With r²SCAN+rVV10 on rescaled rev-vdW-DF2 geometries, we obtain for subsurface interstitial C under the Co/Si-terminated CoSi2(110) surface (1.2 C atoms/nm², most stable site up to 2.15 Å deep) (remark: the same calculation in rev-vdW-DF2 missed its lab check on pure metals) an absorption energy (μ_C = E(CH4) − 2 E(H2), gas-phase references, exothermic negative) of 3.09 eV and an energy relative to adsorbed C of 0.68 eV.

With r²SCAN+rVV10 on rescaled rev-vdW-DF2 geometries, we obtain for Al/Sc-terminated Al3Sc(111) with N in a subsurface interstitial position (N coverage of 1.1 atoms/nm², most favorable site 2.15 to 4.3 Å beneath the surface) (remark: the same calculation in rev-vdW-DF2 missed its lab check on pure metals) an E_abs(N) vs. NH3(g) − 3/2 H2(g) (exothermic if < 0) of -0.11 eV and an energy relative to adsorbed N of 0.26 eV.

With r²SCAN+rVV10 on rescaled rev-vdW-DF2 geometries, we obtain for subsurface interstitial O under the Al/Ni-terminated NiAl(110) surface (1.4 O atoms/nm², most stable site 2.15 to 4.3 Å deep) (remark: the same calculation in rev-vdW-DF2 missed its lab check on pure metals) an absorption energy (O referenced to gas-phase H2O − H2, negative = exothermic) of 1.41 eV and an energy relative to adsorbed O of 2.27 eV.

Calculations on interstitial hydrogen just below the silicon-terminated (110) surface of Mo3Si (H coverage of 1.5 atoms/nm², most favorable site 2.15 to 4.3 Å beneath the surface) with r²SCAN+rVV10 on rescaled rev-vdW-DF2 geometries (remark: the same calculation in rev-vdW-DF2 missed its lab check on pure metals) yield an absorption energy of H relative to ½ H2(g) (negative = exothermic) of 0.93 eV and an energy relative to adsorbed H of 1.02 eV.

Calculations on an interstitial carbon impurity just beneath the (0001) face of ruthenium (C coverage of 1.7 atoms/nm², most favorable site 2.15 to 4.3 Å beneath the surface) with RPBE on rescaled rev-vdW-DF2 geometries (remark: the same calculation in rev-vdW-DF2 missed its lab check on pure metals) yield an absorption energy (μ_C = E(CH4) − 2 E(H2), gas-phase references, exothermic negative) of 3.14 eV and an energy relative to adsorbed C of 1.71 eV.

Calculations on interstitial carbon just below the aluminum-terminated (100) surface of RuAl (C coverage of 1.4 atoms/nm², most favorable site 2.15 to 4.3 Å beneath the surface) with r²SCAN+rVV10 on rescaled rev-vdW-DF2 geometries (remark: the same calculation in rev-vdW-DF2 missed its lab check on pure metals) yield an absorption energy (μ_C = E(CH4) − 2 E(H2), gas-phase references, exothermic negative) of 2.50 eV and an energy relative to adsorbed C of -0.18 eV.

With RPBE on rescaled rev-vdW-DF2 geometries, we obtain for an interstitial carbon impurity just beneath the (111) face of palladium (1.7 C/nm², most stable site at depth ≤ 2.15 Å) (remark: the same calculation in rev-vdW-DF2 missed its lab check on pure metals) an absorption energy (μ_C = E(CH4) − 2 E(H2), gas-phase references, exothermic negative) of 1.50 eV and an energy relative to adsorbed C of -0.61 eV.

With r²SCAN+rVV10 on rescaled rev-vdW-DF2 geometries, we obtain for subsurface fluorine occupying an interstitial position in Si-terminated C54-type TiSi2(111) (axes a < b < c, 1.5 F atoms/nm², most stable site up to 2.15 Å deep) (remark: the same calculation in rev-vdW-DF2 missed its lab check on pure metals; the clean surface is partly reconstructed) a ΔE_abs(F) vs. HF(g) − ½ H2(g) (< 0 exothermic) of 1.86 eV and an energy relative to adsorbed F of 3.10 eV.

With BEEF-vdW on rescaled rev-vdW-DF2 geometries, we obtain for subsurface interstitial O under the ferromagnetic Ni(111) surface (2.1 O/nm², most stable site at depth ≤ 2.15 Å) (remark: the same calculation in rev-vdW-DF2 missed its lab check on pure metals) an absorption energy (O referenced to gas-phase H2O − H2, negative = exothermic) of 2.45 eV and an energy relative to adsorbed O of 2.34 eV.

Calculations on an interstitial nitrogen impurity just beneath the (111) face of aluminum (N coverage of 2.0 atoms/nm², most favorable site 2.15 to 4.3 Å beneath the surface) with BEEF-vdW on rescaled rev-vdW-DF2 geometries (remark: the same calculation in rev-vdW-DF2 missed its lab check on pure metals) yield an E_abs(N) vs. NH3(g) − 3/2 H2(g) (exothermic if < 0) of 0.09 eV and an energy relative to adsorbed N of 0.30 eV.

With rev-vdW-DF2, we obtain for an interstitial oxygen impurity just beneath the (110) face of niobium (1.6 O/nm², most stable site at depth ≤ 2.15 Å) (remark: this method missed its lab check on pure metals) an absorption energy (O referenced to gas-phase H2O − H2, negative = exothermic) of -1.10 eV and an energy relative to adsorbed O of 1.39 eV.

Calculations on subsurface interstitial O under the Cu(110) surface (1.8 O atoms/nm², most stable site up to 2.15 Å deep) with RPBE on rescaled rev-vdW-DF2 geometries (remark: the same calculation in rev-vdW-DF2 missed its lab check on pure metals) yield an absorption energy (O referenced to gas-phase H2O − H2, negative = exothermic) of 2.53 eV and an energy relative to adsorbed O of 1.53 eV.

Calculations on Ni/Si-terminated NiSi(111) with S in a subsurface interstitial position (axes b < a < c, 1.3 S atoms/nm², most stable site up to 2.15 Å deep) with r²SCAN+rVV10 on rescaled rev-vdW-DF2 geometries (remark: the same calculation in rev-vdW-DF2 missed its lab check on pure metals; a whole plane shifted sideways, so it may depend on the slab's size; metastable, as a structure with a displaced host atom lies over 1 eV lower) yield an absorption energy (S referenced to gas-phase H2S − H2, negative = exothermic) of 3.26 eV and an energy relative to adsorbed S of 4.65 eV.

With RPBE on rescaled rev-vdW-DF2 geometries, we obtain for subsurface Cl interstitial at the Si-terminated (112) surface of tetragonal MoSi2 (1.2 Cl/nm², most stable site at depth ≤ 2.15 Å) (remark: the same calculation in rev-vdW-DF2 missed its lab check on pure metals; a host atom moved far off its site; metastable, as a structure with a displaced host atom lies over 1 eV lower) a ΔE_abs(Cl) vs. HCl(g) − ½ H2(g) (< 0 exothermic) of 7.39 eV and an energy relative to adsorbed Cl of 8.64 eV.

With BEEF-vdW on rescaled rev-vdW-DF2 geometries, we obtain for subsurface interstitial H under the Si-terminated MnP-type RhSi(011) surface (axes b < a < c, 1.3 H atoms/nm², most stable site 2.15 to 4.3 Å deep) (remark: the same calculation in rev-vdW-DF2 missed its lab check on pure metals) an absorption energy of H relative to ½ H2(g) (negative = exothermic) of 0.85 eV and an energy relative to adsorbed H of 0.90 eV.

With BEEF-vdW on rescaled rev-vdW-DF2 geometries, we obtain for subsurface interstitial F under the Al/Co-terminated CoAl(110) surface (1.5 F atoms/nm², most stable site up to 2.15 Å deep) (remark: the same calculation in rev-vdW-DF2 missed its lab check on pure metals) a ΔE_abs(F) vs. HF(g) − ½ H2(g) (< 0 exothermic) of 3.20 eV and an energy relative to adsorbed F of 4.11 eV.

Calculations on interstitial hydrogen just below the scandium-terminated (010) surface of ScSi (axes c < a < b, 1.7 H atoms/nm², most stable site up to 2.15 Å deep) with RPBE on rescaled rev-vdW-DF2 geometries (remark: the same calculation in rev-vdW-DF2 missed its lab check on pure metals) yield an absorption energy of H relative to ½ H2(g) (negative = exothermic) of 0.62 eV and an energy relative to adsorbed H of 0.85 eV.

Calculations on subsurface interstitial B under the Rh(111) surface (1.8 B atoms/nm², most stable site up to 2.15 Å deep) with BEEF-vdW on rescaled rev-vdW-DF2 geometries (remark: the same calculation in rev-vdW-DF2 missed its lab check on pure metals) yield an E_abs(B) vs. BH3(g) − 3/2 H2(g) (exothermic if < 0) of -1.45 eV and an energy relative to adsorbed B of -0.43 eV.

Calculations on subsurface interstitial O under the Pt(111) surface (2.1 O atoms/nm², most stable site up to 2.15 Å deep) with rev-vdW-DF2 (remark: this method missed its lab check on pure metals) yield an absorption energy (O referenced to gas-phase H2O − H2, negative = exothermic) of 3.71 eV and an energy relative to adsorbed O of 2.64 eV.

With rev-vdW-DF2, we obtain for an interstitial nitrogen impurity just beneath the (100) face of iridium (N coverage of 1.7 atoms/nm², most favorable site 2.15 to 4.3 Å beneath the surface) (remark: this method missed its lab check on pure metals; the real surface reconstructs, unlike this one) an E_abs(N) vs. NH3(g) − 3/2 H2(g) (exothermic if < 0) of 3.61 eV and an energy relative to adsorbed N of 2.95 eV.

With RPBE on rescaled rev-vdW-DF2 geometries, we obtain for interstitial hydrogen just below the silicon-terminated (011) surface of IrSi (axes b < a < c, 1.3 H atoms/nm², most stable site 2.15 to 4.3 Å deep) (remark: the same calculation in rev-vdW-DF2 missed its lab check on pure metals) an absorption energy of H relative to ½ H2(g) (negative = exothermic) of 0.72 eV and an energy relative to adsorbed H of 1.03 eV.

Calculations on an interstitial carbon impurity just beneath the (110) face of molybdenum (C coverage of 1.8 atoms/nm², most favorable site 2.15 to 4.3 Å beneath the surface) with RPBE on rescaled rev-vdW-DF2 geometries (remark: the same calculation in rev-vdW-DF2 missed its lab check on pure metals) yield an absorption energy (μ_C = E(CH4) − 2 E(H2), gas-phase references, exothermic negative) of 2.61 eV and an energy relative to adsorbed C of 1.25 eV.

Calculations on Al/Ir-terminated IrAl(110) with H in a subsurface interstitial position (2.0 H/nm², most stable site at depth ≤ 2.15 Å) with rev-vdW-DF2 (remark: this method missed its lab check on pure metals) yield an absorption energy of H relative to ½ H2(g) (negative = exothermic) of 0.78 eV and an energy relative to adsorbed H of 1.38 eV.

With r²SCAN+rVV10 on rescaled rev-vdW-DF2 geometries, we obtain for subsurface interstitial N under the ferromagnetic Co(0001) surface (2.1 N/nm², most stable site at depth ≤ 2.15 Å) (remark: the same calculation in rev-vdW-DF2 missed its lab check on pure metals) an E_abs(N) vs. NH3(g) − 3/2 H2(g) (exothermic if < 0) of 1.81 eV and an energy relative to adsorbed N of 0.96 eV.

With RPBE on rescaled rev-vdW-DF2 geometries, we obtain for an interstitial nitrogen impurity just beneath the (110) face of tungsten (1.8 N/nm², most stable site at depth ≤ 2.15 Å) (remark: the same calculation in rev-vdW-DF2 missed its lab check on pure metals) an E_abs(N) vs. NH3(g) − 3/2 H2(g) (exothermic if < 0) of 1.93 eV and an energy relative to adsorbed N of 2.68 eV.

Calculations on subsurface interstitial B under the Ru/Si-terminated CsCl-type RuSi(110) surface (1.4 B atoms/nm², most stable site 2.15 to 4.3 Å deep) with rev-vdW-DF2 (remark: this method missed its lab check on pure metals) yield an E_abs(B) vs. BH3(g) − 3/2 H2(g) (exothermic if < 0) of 0.60 eV and an energy relative to adsorbed B of 0.70 eV.

Calculations on interstitial carbon just below the silicon-terminated (011) surface of PtSi (axes b < a < c, 1.3 C atoms/nm², most stable site up to 2.37 Å deep) with BEEF-vdW on rescaled rev-vdW-DF2 geometries (remark: the same calculation in rev-vdW-DF2 missed its lab check on pure metals; a host atom moved far off its site) yield an absorption energy (μ_C = E(CH4) − 2 E(H2), gas-phase references, exothermic negative) of 4.10 eV and an energy relative to adsorbed C of 0.74 eV.

With r²SCAN+rVV10 on rescaled rev-vdW-DF2 geometries, we obtain for an interstitial oxygen impurity just beneath the (110) face of tantalum (1.6 O/nm², most stable site at depth ≤ 2.15 Å) (remark: the same calculation in rev-vdW-DF2 missed its lab check on pure metals) an absorption energy (O referenced to gas-phase H2O − H2, negative = exothermic) of -1.18 eV and an energy relative to adsorbed O of 1.80 eV.

Calculations on subsurface interstitial O under the Al-terminated γ-TiAl(110) surface (indices of the four-atom cell, 1.5 O atoms/nm², most stable site up to 2.15 Å deep) with RPBE on rescaled rev-vdW-DF2 geometries (remark: the same calculation in rev-vdW-DF2 missed its lab check on pure metals) yield an absorption energy (O referenced to gas-phase H2O − H2, negative = exothermic) of -0.76 eV and an energy relative to adsorbed O of 0.72 eV.